Relaxed structures from a DFT study of these cases:
- the reaction CoH* + Cl* + H2(g) → CoH2* + HCl(g) at the added Co atom (originally bonded to 4 Cl) on CoCl2(10-14) with one added CoCl2 unit
- the reaction CoH2* → CoH2(g) at the added Co atom (originally bonded to 4 Cl) on CoCl2(10-14) with one added CoCl2 unit
- the reaction Co* + 2 Cl* → CoCl2(g) at the added Co atom (originally bonded to 4 Cl) on CoCl2(10-14) with one added CoCl2 unit
- the reaction Co* + 2 Cl* + 2 H2(g) → CoH2(g) + 2 HCl(g) at the added Co atom (originally bonded to 4 Cl) on CoCl2(10-14) with one added CoCl2 unit
- the etch reaction CoCl2(s) + 2 H2(g) → CoH2(g) + 2 HCl(g) of bulk CoCl2 (R-3m)
- the added Co atom (originally bonded to 4 Cl) carrying 1 H (the surface has 1 Cl fewer) on CoCl2(10-14) with one added CoCl2 unit
- the added Co atom (originally bonded to 4 Cl) carrying 2 H (the surface has 2 Cl fewer) on CoCl2(10-14) with one added CoCl2 unit

They can include metastable forms and reference structures, such as a clean host or a free molecule. Learned potentials proposed many of the starting structures, and made any amorphous part.

A slab (Cl48Co25H2, net moment 75 μB), relaxed in r2SCAN+rVV10 with the first 18 atoms held:
75
Lattice="12.6963 0 0 4.9352 11.6979 0 0 0 30" pbc="T T F"
Cl 12.586 0.162 6.004
Cl 2.826 2.115 6
Cl 5.766 4.064 6.002
Cl 8.706 6.013 6.003
Cl 11.646 7.96 6.004
Cl 14.584 9.909 6.005
Cl 7.898 0.851 6.411
Cl 10.836 2.801 6.411
Cl 13.774 4.753 6.413
Cl 4.016 6.702 6.414
Cl 6.955 8.65 6.414
Cl 9.894 10.598 6.411
Co 10.335 0.365 6.519
Co 13.272 2.317 6.518
Co 3.514 4.268 6.518
Co 6.454 6.216 6.52
Co 9.395 8.165 6.52
Co 12.332 10.114 6.519
Co 7.801 1 8.818
Co 10.736 2.95 8.818
Co 13.669 4.913 8.821
Co 3.904 6.873 8.835
Co 6.839 8.819 8.835
Co 9.788 10.757 8.821
Cl 10.205 0.564 8.86
Cl 5.418 1.405 8.863
Cl 13.138 2.521 8.855
Cl 8.354 3.352 8.861
Cl 3.375 4.485 8.852
Cl 11.288 5.305 8.865
Cl 6.305 6.439 8.856
Cl 14.224 7.271 8.896
Cl 9.246 8.379 8.854
Cl 4.452 9.232 8.923
Cl 12.198 10.318 8.855
Cl 7.401 11.163 8.895
Cl 7.739 1.099 11.258
Co 5.369 1.505 11.306
Cl 2.979 1.949 11.273
Cl 10.669 3.046 11.257
Co 8.289 3.45 11.301
Cl 5.895 3.891 11.277
Cl 13.601 4.988 11.262
Co 11.216 5.389 11.308
Cl 8.813 5.827 11.279
Cl 3.844 6.948 11.28
Co 14.15 7.337 11.346
Cl 11.74 7.763 11.285
Cl 6.788 8.906 11.281
Cl 9.746 10.849 11.265
Co 7.374 11.255 11.348
Co 4.384 9.324 11.362
Cl 14.69 9.695 11.484
Cl 4.991 11.683 11.464
Co 2.861 2.199 13.602
Co 5.764 4.093 13.618
Co 8.656 6.017 13.618
Co 11.533 7.943 13.615
Cl 5.286 1.682 13.724
Cl 8.19 3.593 13.722
Cl 11.075 5.525 13.731
Cl 10.258 0.5 13.829
Cl 13.955 7.377 13.776
Cl 4.429 9.253 13.804
Cl 7.365 11.478 13.77
Co 12.741 0.275 13.868
Co 14.412 9.718 13.932
Cl 13.306 2.487 14.06
Cl 3.526 4.335 14.142
Cl 9.298 8.173 14.138
Cl 12.16 10.11 14.109
Cl 6.426 6.234 14.162
Co 16.186 10.811 15.391
H 14.853 9.856 15.603
H 17.557 11.693 15.612

A slab (Cl48Co25H2, net moment 75 μB), relaxed in r2SCAN+rVV10 with the first 18 atoms held:
75
Lattice="12.6963 0 0 4.9352 11.6979 0 0 0 30" pbc="T T F"
Cl 12.586 0.162 6.004
Cl 2.826 2.115 6
Cl 5.766 4.064 6.002
Cl 8.706 6.013 6.003
Cl 11.646 7.96 6.004
Cl 14.584 9.909 6.005
Cl 7.898 0.851 6.411
Cl 10.836 2.801 6.411
Cl 13.774 4.753 6.413
Cl 4.016 6.702 6.414
Cl 6.955 8.65 6.414
Cl 9.894 10.598 6.411
Co 10.335 0.365 6.519
Co 13.272 2.317 6.518
Co 3.514 4.268 6.518
Co 6.454 6.216 6.52
Co 9.395 8.165 6.52
Co 12.332 10.114 6.519
Co 7.801 1 8.819
Co 10.736 2.951 8.818
Co 13.669 4.914 8.821
Co 3.903 6.873 8.835
Co 6.84 8.82 8.834
Co 9.788 10.757 8.82
Cl 10.205 0.564 8.86
Cl 5.417 1.405 8.863
Cl 13.138 2.522 8.855
Cl 8.354 3.352 8.86
Cl 3.374 4.486 8.853
Cl 11.287 5.306 8.865
Cl 6.304 6.44 8.856
Cl 14.224 7.271 8.897
Cl 9.247 8.379 8.854
Cl 4.452 9.232 8.921
Cl 12.198 10.318 8.855
Cl 7.402 11.162 8.895
Cl 7.738 1.099 11.257
Co 5.368 1.506 11.306
Cl 2.978 1.946 11.273
Cl 10.669 3.047 11.257
Co 8.288 3.45 11.301
Cl 5.894 3.891 11.277
Cl 13.6 4.988 11.263
Co 11.215 5.391 11.308
Cl 8.812 5.828 11.278
Cl 3.844 6.949 11.281
Co 14.15 7.337 11.349
Cl 11.741 7.765 11.284
Cl 6.79 8.906 11.279
Cl 9.747 10.849 11.265
Co 7.376 11.253 11.349
Co 4.385 9.325 11.359
Cl 14.693 9.696 11.489
Cl 4.991 11.682 11.462
Co 2.854 2.194 13.601
Co 5.758 4.09 13.617
Co 8.651 6.016 13.617
Co 11.526 7.943 13.613
Cl 5.285 1.681 13.724
Cl 8.188 3.593 13.721
Cl 11.073 5.528 13.731
Cl 10.255 0.49 13.832
Cl 13.954 7.381 13.779
Cl 4.447 9.26 13.802
Cl 7.365 11.474 13.773
Co 12.735 0.259 13.867
Co 14.405 9.722 13.935
Cl 13.299 2.475 14.055
Cl 3.519 4.331 14.141
Cl 9.291 8.173 14.134
Cl 12.151 10.113 14.102
Cl 6.42 6.23 14.162
Co 16.186 10.8 15.396
H 14.853 9.843 15.603
H 17.554 11.686 15.617

A slab (Cl48Co25H2, net moment 75 μB), relaxed in r2SCAN+rVV10 with the first 18 atoms held:
75
Lattice="12.6963 0 0 4.9352 11.6979 0 0 0 30" pbc="T T F"
Cl 12.586 0.162 6.004
Cl 2.826 2.115 6
Cl 5.766 4.064 6.002
Cl 8.706 6.013 6.003
Cl 11.646 7.96 6.004
Cl 14.584 9.909 6.005
Cl 7.898 0.851 6.411
Cl 10.836 2.801 6.411
Cl 13.774 4.753 6.413
Cl 4.016 6.702 6.414
Cl 6.955 8.65 6.414
Cl 9.894 10.598 6.411
Co 10.335 0.365 6.519
Co 13.272 2.317 6.518
Co 3.514 4.268 6.518
Co 6.454 6.216 6.52
Co 9.395 8.165 6.52
Co 12.332 10.114 6.519
Co 7.792 1.01 8.82
Co 10.729 2.959 8.819
Co 13.667 4.917 8.824
Co 3.91 6.861 8.84
Co 6.844 8.813 8.824
Co 9.79 10.76 8.818
Cl 10.195 0.571 8.858
Cl 5.41 1.413 8.869
Cl 13.134 2.53 8.852
Cl 8.348 3.362 8.868
Cl 3.374 4.483 8.856
Cl 11.287 5.313 8.87
Cl 6.31 6.43 8.857
Cl 14.231 7.272 8.904
Cl 9.251 8.377 8.853
Cl 4.455 9.21 8.904
Cl 12.197 10.323 8.857
Cl 7.405 11.161 8.87
Cl 7.728 1.109 11.259
Co 5.351 1.509 11.318
Cl 2.953 1.946 11.298
Cl 10.664 3.053 11.256
Co 8.281 3.454 11.317
Cl 5.88 3.889 11.299
Cl 13.604 4.992 11.267
Co 11.216 5.392 11.316
Cl 8.811 5.833 11.298
Cl 3.851 6.952 11.302
Co 14.151 7.344 11.349
Cl 11.746 7.767 11.299
Cl 6.799 8.901 11.268
Co 4.419 9.312 11.348
Cl 9.729 10.856 11.256
Co 7.358 11.257 11.316
Cl 4.964 11.691 11.299
Cl 14.728 9.692 11.504
Co 12.594 0.231 13.635
Co 2.837 2.149 13.641
Co 5.749 4.087 13.642
Co 8.668 6.017 13.641
Co 11.577 7.978 13.634
Cl 5.262 1.66 13.739
Cl 8.177 3.593 13.737
Cl 11.095 5.531 13.727
Cl 7.277 11.422 13.728
Cl 13.967 7.38 13.795
Cl 4.458 9.495 13.796
Cl 10.292 0.6 13.871
Cl 12.13 10.242 13.871
Co 14.792 9.597 13.955
Cl 13.287 2.353 14.186
Cl 3.502 4.302 14.155
Cl 6.425 6.24 14.155
Cl 9.353 8.165 14.187
Co 13.65 11.309 15.361
H 14.591 9.898 15.585
H 8.15 0.451 16.527

A slab (Cl48Co25H2, net moment 71 μB), relaxed in r2SCAN+rVV10 with the first 18 atoms held:
75
Lattice="12.6963 0 0 4.9352 11.6979 0 0 0 30" pbc="T T F"
Cl 12.586 0.162 6.004
Cl 2.826 2.115 6
Cl 5.766 4.064 6.002
Cl 8.706 6.013 6.003
Cl 11.646 7.96 6.004
Cl 14.584 9.909 6.005
Cl 7.898 0.851 6.411
Cl 10.836 2.801 6.411
Cl 13.774 4.753 6.413
Cl 4.016 6.702 6.414
Cl 6.955 8.65 6.414
Cl 9.894 10.598 6.411
Co 10.335 0.365 6.519
Co 13.272 2.317 6.518
Co 3.514 4.268 6.518
Co 6.454 6.216 6.52
Co 9.395 8.165 6.52
Co 12.332 10.114 6.519
Co 7.796 1.001 8.768
Co 10.727 2.948 8.831
Co 13.673 4.92 8.827
Co 6.841 8.822 8.84
Cl 12.192 10.301 8.842
Co 9.779 10.747 8.815
Cl 10.207 0.553 8.851
Cl 5.418 1.389 8.864
Cl 13.145 2.525 8.854
Cl 8.351 3.321 8.91
Cl 3.384 4.485 8.859
Cl 11.29 5.307 8.868
Cl 6.311 6.439 8.865
Co 3.915 6.871 8.853
Cl 9.235 8.371 8.855
Cl 4.472 9.231 8.949
Cl 7.385 11.173 8.923
Cl 14.25 7.281 8.952
Cl 7.747 0.929 11.234
Cl 9.71 10.8 11.247
Co 5.386 1.465 11.292
Cl 10.687 3.025 11.261
Cl 5.913 3.791 11.339
Cl 13.603 4.979 11.262
Co 11.21 5.356 11.301
Cl 8.807 5.825 11.29
Cl 3.865 6.953 11.321
Cl 11.775 7.768 11.29
Cl 6.801 8.932 11.326
Cl 3.019 1.947 11.39
Co 8.267 3.432 11.396
Co 14.187 7.324 11.436
Co 4.413 9.31 11.4
Co 7.361 11.277 11.372
Cl 0.035 0.05 11.509
Cl 14.745 9.79 11.472
H 9.378 0.504 13.393
Co 8.92 6.376 13.505
Co 6.194 3.803 13.642
Co 11.835 8.007 13.589
Co 7.904 0.719 13.655
Cl 5.618 1.263 13.731
Co 2.867 2.16 13.685
Cl 8.381 2.914 13.735
Cl 11.056 5.517 13.736
Cl 14.003 7.289 13.811
Cl 4.335 9.472 13.782
Co 14.932 10.62 13.756
Co 12.839 0.343 13.858
Cl 7.381 11.478 13.895
Cl 12.645 10.232 14.146
Cl 13.38 2.571 14.164
Cl 9.664 8.441 14.165
Cl 6.892 5.94 14.333
Cl 3.979 3.976 14.422
H 8.101 0.791 15.066
Cl 11.078 0.322 15.3

A slab (Cl48Co25H2, net moment 71 μB), relaxed in r2SCAN+rVV10 with the first 18 atoms held:
75
Lattice="12.6963 0 0 4.9352 11.6979 0 0 0 30" pbc="T T F"
Cl 12.586 0.162 6.004
Cl 2.826 2.115 6
Cl 5.766 4.064 6.002
Cl 8.706 6.013 6.003
Cl 11.646 7.96 6.004
Cl 14.584 9.909 6.005
Cl 7.898 0.851 6.411
Cl 10.836 2.801 6.411
Cl 13.774 4.753 6.413
Cl 4.016 6.702 6.414
Cl 6.955 8.65 6.414
Cl 9.894 10.598 6.411
Co 10.335 0.365 6.519
Co 13.272 2.317 6.518
Co 3.514 4.268 6.518
Co 6.454 6.216 6.52
Co 9.395 8.165 6.52
Co 12.332 10.114 6.519
Co 7.77 1.027 8.782
Co 10.706 2.987 8.8
Co 13.666 4.905 8.824
Co 3.922 6.837 8.836
Co 6.865 8.807 8.828
Co 9.795 10.772 8.837
Cl 10.184 0.586 8.872
Cl 5.417 1.417 8.908
Cl 13.12 2.529 8.856
Cl 8.314 3.348 8.885
Cl 3.373 4.461 8.856
Cl 11.285 5.343 8.852
Cl 6.32 6.418 8.855
Cl 14.244 7.254 8.897
Cl 9.262 8.38 8.852
Cl 4.481 9.193 8.932
Cl 12.205 10.335 8.855
Cl 7.406 11.159 8.92
Cl 10.665 3.136 11.221
Co 5.304 1.544 11.348
Co 8.216 3.476 11.299
Cl 13.59 4.995 11.276
Co 11.194 5.463 11.285
Cl 8.793 5.868 11.317
Cl 3.862 6.888 11.298
Co 14.177 7.303 11.34
Cl 11.781 7.825 11.289
Cl 6.844 8.866 11.28
Cl 9.755 10.84 11.283
Cl 7.679 0.993 11.376
Cl 2.901 1.92 11.375
Cl 5.85 3.898 11.368
Co 4.48 9.217 11.375
Cl 14.768 9.646 11.402
Co 7.402 11.224 11.371
Cl 4.969 11.626 11.469
H 10.286 0.464 12.084
H 10.132 1.197 12.398
Co 9.006 0.188 13.052
Co 8.798 6.054 13.645
Co 11.706 8.097 13.588
Co 2.896 2.137 13.705
Cl 8.254 3.482 13.729
Co 5.817 4.037 13.7
Cl 11.147 5.558 13.712
Co 0.09 0.005 13.839
Cl 5.271 1.627 13.833
Cl 13.996 7.463 13.84
Cl 4.476 9.304 13.797
Co 14.785 9.718 13.816
Cl 7.386 11.303 13.805
Cl 12.438 10.395 14.076
Cl 3.547 4.298 14.203
Cl 9.519 8.244 14.194
Cl 13.336 2.186 14.329
Cl 6.593 6.166 14.27
Cl 10.48 0.087 14.811

A slab (Cl48Co25H2, net moment 73 μB), relaxed in r2SCAN+rVV10 with the first 18 atoms held:
75
Lattice="12.6963 0 0 4.9352 11.6979 0 0 0 30" pbc="T T F"
Cl 12.586 0.162 6.004
Cl 2.826 2.115 6
Cl 5.766 4.064 6.002
Cl 8.706 6.013 6.003
Cl 11.646 7.96 6.004
Cl 14.584 9.909 6.005
Cl 7.898 0.851 6.411
Cl 10.836 2.801 6.411
Cl 13.774 4.753 6.413
Cl 4.016 6.702 6.414
Cl 6.955 8.65 6.414
Cl 9.894 10.598 6.411
Co 10.335 0.365 6.519
Co 13.272 2.317 6.518
Co 3.514 4.268 6.518
Co 6.454 6.216 6.52
Co 9.395 8.165 6.52
Co 12.332 10.114 6.519
Co 7.759 1.04 8.781
Co 10.704 2.996 8.799
Co 13.665 4.904 8.825
Cl 11.288 5.347 8.85
Co 3.915 6.842 8.839
Co 6.873 8.799 8.832
Co 9.803 10.767 8.834
Cl 10.18 0.589 8.87
Cl 5.397 1.421 8.89
Cl 13.114 2.523 8.855
Cl 8.313 3.366 8.873
Cl 3.371 4.462 8.856
Cl 6.316 6.416 8.855
Cl 14.243 7.252 8.928
Cl 9.273 8.373 8.851
Cl 12.211 10.339 8.857
Cl 7.419 11.146 8.923
Cl 4.488 9.192 8.956
Cl 10.65 3.147 11.223
Cl 7.665 1.054 11.33
Co 5.287 1.548 11.336
Co 8.218 3.513 11.294
Cl 13.586 4.951 11.274
Co 11.2 5.457 11.284
Cl 8.801 5.887 11.323
Cl 3.856 6.893 11.308
Cl 11.794 7.807 11.321
Cl 6.878 8.837 11.285
Cl 9.784 10.836 11.284
Cl 2.899 1.907 11.373
Cl 5.84 3.912 11.354
Co 14.171 7.249 11.392
Co 4.527 9.188 11.406
Cl 14.761 9.656 11.437
Co 7.436 11.195 11.379
Cl 5.027 11.581 11.466
H 10.323 0.43 11.695
H 10.226 1.019 12.186
Co 13.995 11.491 12.787
Co 11.697 7.966 13.638
Co 2.902 2.116 13.705
Cl 8.236 3.532 13.73
Co 5.793 4.051 13.687
Cl 11.147 5.512 13.723
Co 8.758 6.011 13.663
Cl 5.285 1.628 13.817
Cl 4.513 9.247 13.82
Cl 7.406 11.284 13.817
Co 5.044 11.689 13.828
Cl 14.045 7.337 13.861
Co 14.833 9.56 13.942
Cl 12.467 10.206 14.105
Cl 3.529 4.282 14.201
Cl 9.497 8.176 14.229
Cl 13.351 2.171 14.33
Cl 6.536 6.181 14.257
Cl 10.523 0.073 14.659

A slab (Cl48Co25H2, net moment 75 μB), relaxed in r2SCAN+rVV10 with the first 18 atoms held:
75
Lattice="12.6963 0 0 4.9352 11.6979 0 0 0 30" pbc="T T F"
Cl 12.586 0.162 6.004
Cl 2.826 2.115 6
Cl 5.766 4.064 6.002
Cl 8.706 6.013 6.003
Cl 11.646 7.96 6.004
Cl 14.584 9.909 6.005
Cl 7.898 0.851 6.411
Cl 10.836 2.801 6.411
Cl 13.774 4.753 6.413
Cl 4.016 6.702 6.414
Cl 6.955 8.65 6.414
Cl 9.894 10.598 6.411
Co 10.335 0.365 6.519
Co 13.272 2.317 6.518
Co 3.514 4.268 6.518
Co 6.454 6.216 6.52
Co 9.395 8.165 6.52
Co 12.332 10.114 6.519
Co 7.801 0.999 8.819
Co 10.738 2.949 8.818
Co 13.669 4.913 8.819
Co 3.904 6.873 8.834
Co 6.838 8.82 8.837
Co 9.787 10.758 8.821
Cl 10.206 0.563 8.86
Cl 5.417 1.406 8.863
Cl 13.139 2.52 8.855
Cl 8.355 3.352 8.86
Cl 3.375 4.484 8.851
Cl 11.288 5.304 8.862
Cl 6.306 6.44 8.856
Cl 14.224 7.27 8.893
Cl 9.245 8.38 8.854
Cl 4.455 9.231 8.931
Cl 12.197 10.318 8.855
Cl 7.399 11.163 8.897
Cl 7.739 1.099 11.257
Co 5.368 1.507 11.305
Cl 2.975 1.951 11.276
Cl 10.671 3.047 11.256
Co 8.29 3.449 11.299
Cl 5.897 3.892 11.276
Cl 13.6 4.986 11.26
Co 11.215 5.391 11.304
Cl 8.813 5.827 11.276
Cl 3.843 6.939 11.276
Co 14.15 7.336 11.343
Cl 11.742 7.762 11.281
Cl 6.791 8.906 11.288
Cl 9.744 10.852 11.265
Co 7.371 11.257 11.347
Co 4.39 9.313 11.378
Cl 14.692 9.694 11.479
Cl 4.986 11.675 11.485
Co 2.889 2.225 13.603
Co 5.787 4.107 13.617
Co 8.672 6.029 13.615
Co 11.543 7.947 13.611
Cl 5.291 1.689 13.726
Cl 8.196 3.595 13.72
Cl 11.075 5.526 13.731
Cl 10.288 0.52 13.83
Cl 13.951 7.362 13.778
Cl 4.371 9.18 13.815
Cl 7.373 11.49 13.771
Co 12.787 0.337 13.885
Co 14.429 9.695 13.924
Cl 13.342 2.539 14.084
Cl 3.554 4.362 14.141
Cl 9.311 8.187 14.132
Cl 12.18 10.115 14.091
Cl 6.447 6.247 14.164
Co 16.2 10.801 15.365
H 14.854 9.881 15.604
H 17.567 11.686 15.594

A slab (Cl48Co25H2, net moment 71 μB), relaxed in r2SCAN+rVV10 with the first 18 atoms held:
75
Lattice="12.6963 0 0 4.9352 11.6979 0 0 0 30" pbc="T T F"
Cl 12.586 0.162 6.004
Cl 2.826 2.115 6
Cl 5.766 4.064 6.002
Cl 8.706 6.013 6.003
Cl 11.646 7.96 6.004
Cl 14.584 9.909 6.005
Cl 7.898 0.851 6.411
Cl 10.836 2.801 6.411
Cl 13.774 4.753 6.413
Cl 4.016 6.702 6.414
Cl 6.955 8.65 6.414
Cl 9.894 10.598 6.411
Co 10.335 0.365 6.519
Co 13.272 2.317 6.518
Co 3.514 4.268 6.518
Co 6.454 6.216 6.52
Co 9.395 8.165 6.52
Co 12.332 10.114 6.519
Co 7.821 1.017 8.815
Cl 13.127 2.52 8.847
Co 10.696 2.943 8.778
Co 13.67 4.899 8.836
Co 3.901 6.881 8.84
Co 6.84 8.813 8.848
Cl 12.22 10.325 8.848
Co 9.818 10.746 8.83
Cl 10.213 0.559 8.856
Cl 5.458 1.405 8.921
Cl 8.343 3.348 8.885
Cl 3.376 4.488 8.859
Cl 11.274 5.259 8.917
Cl 6.298 6.437 8.862
Cl 14.213 7.254 8.908
Cl 9.251 8.365 8.856
Cl 4.45 9.232 8.898
Cl 7.449 11.136 8.925
Cl 0.15 0.037 11.209
Cl 7.823 1.085 11.321
Cl 10.708 2.979 11.282
Co 8.175 3.61 11.307
Cl 5.813 3.902 11.302
Cl 13.608 4.99 11.276
Co 11.209 5.408 11.349
Cl 8.855 5.857 11.256
Cl 3.847 7.032 11.311
Cl 11.738 7.767 11.338
Cl 6.734 8.888 11.314
Cl 14.586 9.75 11.319
Cl 9.834 10.834 11.264
Co 5.391 1.515 11.354
Cl 2.996 1.899 11.369
Co 14.158 7.342 11.371
Co 4.356 9.399 11.354
Co 7.465 11.181 11.426
H 10.486 0.505 12.219
Co 9.76 1.635 12.835
Co 11.954 0.549 13.288
Co 5.335 3.953 13.552
Co 8.569 5.682 13.552
Co 11.231 7.72 13.615
Co 14.068 9.806 13.644
Co 2.758 1.851 13.714
H 10.899 1.98 13.677
Cl 8.445 3.34 13.715
Cl 16.699 9.953 13.74
Cl 5.339 1.641 13.782
Cl 11.19 5.405 13.756
Cl 14.135 7.477 13.759
Cl 7.525 11.24 13.769
Cl 9.035 7.838 14.208
Cl 3.188 4.06 14.268
Cl 6.348 5.808 14.283
Cl 11.862 9.749 14.34
Cl 9.123 0.294 14.442
Cl 13.233 2.036 14.387
